Calculated properties

[binary-encounter-Bethe (BEB) theory on G0W0 levels//ωB97X-D3(BJ)] gaseous AsCl2(NEt2), name: dichloro(diethylamino)arsine (remark: not checked against measurements): σ_ion (total, electron impact, 70 eV) = 24.7 Å², σ_ion (total, electron impact, 100 eV) = 23.7 Å², σ_ion (total, electron impact, 200 eV) = 18.4 Å², σ_ion (total, electron impact, 500 eV) = 10.6 Å², σ_ion (total, electron impact, 1000 eV) = 6.36 Å²
[HSE06 on r2SCAN geometries] non-crystalline In–Ga–Zn oxide with [In]:[Ga]:[Zn] = 1:2:1, O atom (bonded to 3 Ga; 3.68 Å from the defect) at an O vacancy with one H 3.9 Å away (charge -1; as H on metal; the missing O was bonded to 1 In, 2 Ga and 1 Zn; the metals nearest to the vacant site are Ga at 1.8 Å, In at 2.0 Å, In at 2.2 Å, Zn at 2.5 Å and In at 3.2 Å) (remark: such values missed their lab check; a learned potential made the glass; the structure isn't a minimum in HSE06; metals trap two of the electrons, and in HSE06 such forms are almost never as stable as charge +1): nuclear quadrupole coupling constant C_Q of ¹⁷O = 5.60 MHz
[PBEsol on rescaled r2SCAN geometries] single O atom inserted into amorphous TaB2, in one cell, at the highest saddle of the easiest endless path, with nearby atoms Ta 1.98, Ta 2.00, Ta 2.04, B 2.07, B 2.10 Å away, without zero-point energy (remark: not checked against measurements; a saddle's energy may be too low, if the glass itself settled; a most stable site has a host atom moved to another place, and a lower one may have been missed; for H in metallic glasses such barriers are mostly above the measured ones; a learned potential made the glass): diffusion activation energy E_D = 2.74 eV
[r2SCAN] non-crystalline In–Ga–Zn oxide with [In]:[Ga]:[Zn] = 5:1:3, O atom (bonded to 2 In and 2 Zn; 3.54 Å from the defect) at interstitial H (charge +1; as a hydroxyl; nearest metals Zn at 2.4 Å, Ga at 2.4 Å, In at 2.4 Å, In at 2.5 Å and Zn at 2.6 Å) (remark: such values missed their lab check; a learned potential made the glass): nuclear quadrupole coupling constant C_Q of ¹⁷O = 1.97 MHz, electric field gradient asymmetry parameter = 0.88
[HSE06 on r2SCAN geometries] InAlP2 in the P-4m2 structure with 6.25% substitution of In by Mg (6.8×10²⁰ cm⁻³), ordered alloy, periodic array of neutral dopants, at the undoped r2SCAN lattice, no spin-orbit coupling (remark: this method missed its lab check): hole Drude effective mass = 0.645 m_e, intraband plasma frequency = 1.21 eV
[r2SCAN] non-crystalline In–Ga–Zn oxide with [In]:[Ga]:[Zn] = 2:1:2, O atom (bonded to 2 In and 2 Zn; 3.05 Å from the defect) at an O vacancy with one H 2.2 Å away (charge -1; as H on metal; the missing O was bonded to 3 In and 1 Ga; the metals nearest to the vacant site are Ga at 1.6 Å, In at 2.2 Å, In at 2.5 Å, In at 2.5 Å and Ga at 3.4 Å) (remark: such values missed their lab check; a learned potential made the glass; it may ionize in a larger cell; metals trap two of the electrons, and in HSE06 such forms are almost never as stable as charge +1): nuclear quadrupole coupling constant C_Q of ¹⁷O = 1.37 MHz, electric field gradient asymmetry parameter = 0.86
[LAK on r2SCAN geometries] amorphous ternary oxide containing indium and zinc in a mole ratio of 1 to 3, O atom (bonded to 1 In and 3 Zn; 3.05 Å from the defect) at an O vacancy (charge 0; the missing O was bonded to 2 In and 1 Zn; nearest metals In at 2.0 Å, In at 2.1 Å, Zn at 2.6 Å, Zn at 2.8 Å and Zn at 3.4 Å) (remark: such values missed their lab check; a learned potential made the glass; it may ionize in a larger cell; the sign means little, as η is near 1): nuclear quadrupole coupling constant C_Q of ¹⁷O = 1.68 MHz
[r2SCAN] amorphous ternary oxide containing indium and zinc in a mole ratio of 2 to 1, O atom (bonded to 2 In and 1 Zn at 1.86 to 2.10 Å), defect-free, quenched sample 6 (remark: such values missed their lab check; a learned potential made the glass): nuclear quadrupole coupling constant C_Q of ¹⁷O = 4.55 MHz, electric field gradient asymmetry parameter = 0.65
[DD-PBE0 on HSE06 geometries] α-Al2O3 (R-3c), Mg on Al's site next to Mg on Al's site, charge -1, spin 1/2, about C1 symmetry, nucleus: O with 4 Al at 1.87 to 2.02 Å, 2.51 Å from the atom with the most spin: isotropic part of the ¹⁷O hyperfine tensor = -17.1 MHz, ¹⁷O dipolar hyperfine coupling T (A∥ = a_iso + 2T) = -17.7 MHz, spin-up minus spin-down electron count in the atom's Voronoi cell = 0.098 electrons
[r2SCAN+rVV10] SnF4(001), reaction Sn(C2H5)3* + F* → Sn vacancy + SnF(C2H5)3(g) at a top Sn atom (originally bonded to 6 F), 1.65 nm² cell (remark: not checked against measurements; a state may be metastable): ΔE_des of the etch product = 2.71 eV
[r2SCAN] amorphous In-Ga-Zn oxide (In:Ga:Zn = 10:1:1), O atom (bonded to 3 In; 3.77 Å from the defect) at interstitial H (charge -1; as a hydroxyl; nearest metals In at 2.4 Å, In at 2.7 Å, In at 2.8 Å, Ga at 2.9 Å and In at 3.4 Å) (remark: not checked against measurements; a learned potential made the glass; the structure isn't a minimum in HSE06; it may ionize in a larger cell; metals trap two of the electrons, and in HSE06 such forms are almost never as stable as charge +1; includes a lasting rearrangement of the glass; without the cell's charged background, about 0.2 eV higher per unit of positive charge; with the core hole its sign may differ): initial-state chemical shift of the O 1s binding energy from its mean in the defect-free film = -0.42 eV, O 1s BE shift (initial state only, same atom, defective minus pristine) = -0.10 eV
[HSE06] C on Si's site near the interface of SiO2 on 4H-SiC(11-20), 0.9 Å into the 4H-SiC from interface 1, at a site bonded to 3 C + 1 O (remark: one site in one model; one charge is only metastable; this method missed its lab check): (+2/+1) charge transition level above the VBM of 4H-SiC = -0.40 eV, (+2/+1) level below E_C of 4H-SiC = 3.54 eV, +2/+1 trap level above the valence band edge of amorphous SiO2 = 2.00 eV, CTL (+2/+1) depth below the a-SiO2 CBM = 5.47 eV, (+1/0) charge transition level above the VBM of 4H-SiC = -0.27 eV, (+1/0) level below E_C of 4H-SiC = 3.41 eV
[RPBE] diffusion of the pair of substitutional S and a vacancy on Al sites along the coincidence interface of Al3Sc(111) with Si-terminated 3C-SiC(111), matched at 4:13 surface cells, rotated by 13.9°, SiC strained by 4.1% and 4.1% (remark: the same calculation in r2SCAN missed its lab check; an idealized interface; a lower path may exist): energy barrier to migration along [10-1] = 1.73 eV, energy barrier to migration along [-12-1] = 1.73 eV, lowest-direction migration energy relative to bulk = 0.50 eV, migration barrier in the easiest direction minus the bulk's, plus the segregation energy = -1.34 eV
[rev-vdW-DF2] bare Re(0001), ordered monolayer of the phosphonic acid C12H27O3P (R-PO(OH)2 → RPO3H* + ½ H2, R = dodecyl), 3.81 molecules per nm², 1 per cell: number of gauche dihedrals in the tail chains = 0 per cell, average number of bonds to the surface = 3 per molecule, mean molecule–substrate oxygen–rhenium bond distance = 2.33 Å
[r2SCAN+rVV10] Cd-substituted rocksalt MgO (8 Cd_Mg per 16-f.u. cell), one quasi-random cell, stress-free, space group P1, pseudocubic axes a ≤ b ≤ c (remark: not checked against measurements): a-axis length = 4.476 Å, cell parameter along the b axis = 4.476 Å, cell parameter along the c axis = 4.479 Å, V/Z = 22.43 Å^3, maximum lattice angle deviation from 90° = 0.4 deg
[HSE06-D3(BJ) on r2SCAN+rVV10 geometries] one F atom on free-standing graphene with a trivacancy (remark: barely checked against measurements): binding energy at the most stable site (relative to the free atom, positive if bound) = 4.90 eV, formation energy at the deepest site with ½ F2 as reference = -4.14 eV, energy relative to an adatom on the pristine sheet, at its deepest site = -3.66 eV
[rev-vdW-DF2] Ni(PF3)4(ads) on (Ni,Si)-terminated NiSi(111) with N(CH3)2(ads) already present at 2.6 nm⁻², 1.54 nm² cell: Bader charge on the adsorbate (net) = -0.07 e, work-function difference between the surface with and without the adsorbate = 0.14 eV, largest harmonic frequency of the adsorbed species = 895 cm-1
[HSE06 + one-dimensional multiphonon theory] ZnGaInO4 (No. 10), Ga_{Zn}–V_{Zn} center, with its cations ordered, net spin 1 μB at charge 0 and 0 μB at charge -1 (remark: one charge is never the lowest (negative U); the carrier changes its orbital on the way; such values missed their lab check badly, and real capture can be far faster): electron capture cross-section σ_n at 300 K via direct multiphonon emission, defect charge q = 0 before capture = 7.5e-18 cm², electron capture cross-section σ_n at 150 K via direct multiphonon emission, defect charge q = 0 before capture = 1.2e-18 cm², electron capture cross-section σ_n at 450 K via direct multiphonon emission, defect charge q = 0 before capture = 2.8e-17 cm², direct multiphonon electron capture coefficient at 300 K for the defect in charge state 0 = 1.7e-10 cm³/s, E_σ for electron capture near 300 K, initial charge state q = 0 = 0.09 eV
[rev-vdW-DF2] clean NiAl(110) surface, ordered monolayer of the thiol C11H24OS (R-SH → RS* + ½ H2, R = 11-hydroxyundecyl) (remark: this kind of calculation missed its lab check): surface density that minimises the energy per molecule, of the two values 3.46 and 4.33 = 4.33 molecules/nm²
[HSE06-D3(BJ)//r2SCAN+rVV10] InP(110) clean surface, reaction GeH4(g) → GeH3* + H* (dissociative adsorption; GeH3 goes to the In atom and H to the P atom) at two bonded surface atoms (bare In and bare P), 1.47 nm² cell (remark: not checked against measurements): precursor-state adsorption energy before reaction (negative = bound) = -0.46 eV, reaction energy relative to the separated reactants = -0.57 eV, energy change from the separated reactants to the product, at the best site located = -1.01 eV
[HSE06] monoclinic HfO2 (P21/c), Sr on Hf's site next to Ta on Hf's site, charge 0, spin 1/2, about C1 symmetry, nucleus: Sr with 7 O at 2.32 to 2.47 Å, part of the defect, 2.37 Å from the atom with the most spin (remark: the isotropic part lacks core polarization): ⁸⁷Sr principal hyperfine coupling constant of smallest magnitude = -11.2 MHz, strontium-87 hyperfine tensor eigenvalue with the middle absolute value = -11.2 MHz, ⁸⁷Sr A-tensor principal value A_3 (ordered by increasing magnitude) = -27.5 MHz
[HSE06 ΔSCF on r2SCAN+rVV10 geometries] dimerized Ge(100) (2×1) fully covered by OH/H pairs, one per dimer, with the OH groups in line along one side of the row, surface O atom (bonded to H and Ge, and to Mo of the adsorbate; donating an H bond to O; 0.1 Å below the adsorbate-free surface's top heavy atom) beside intact adsorbed MoO2Cl2, coverage 0.78 per nm² (remark: its lab check passed, but had no case like this): binding energy E_b of the oxygen 1s level with respect to the vacuum level of the surface without adsorbates (calibrated to one measured line) = 536.82 eV
[r2SCAN] zinc-blende ZnS (F-43m), La migration by the interstitial mechanism, path: the lowest for long-range travel, charge +3 (remark: not checked against measurements): lowest principal component of the activation elastic dipole tensor, transition state minus the orientation average of the ground state (positive if the crystal expands) = -3.1 eV, middle principal value of the elastic dipole difference between the transition state and the orientational average of the ground state, positive for expansion = -0.4 eV, largest eigenvalue of ΔP_ij = P_ij(saddle) − ⟨P_ij(ground state)⟩ averaged over orientations (positive for lattice expansion) = 8.1 eV
[DD-r2SCAN] alpha-quartz SiO2, C_{Si}–V_{O} center, net spin 1 μB at charge +1 and 0 μB at charge 0, in a metastable form at charge +1 (remark: one charge is never the lowest (negative U); one vibration describes it poorly; such values missed their lab check): S (q = +1, from the q = 0 geometry) = 170, effective harmonic phonon energy of the q = +1 potential energy curve in the +1/0 configuration coordinate diagram = 21 meV, S (q = 0, from the q = +1 geometry) = 84, effective harmonic phonon energy of the q = 0 potential energy curve in the +1/0 configuration coordinate diagram = 35 meV, emission linewidth at 0 K for hole capture by the 0 charge state = 0.63 eV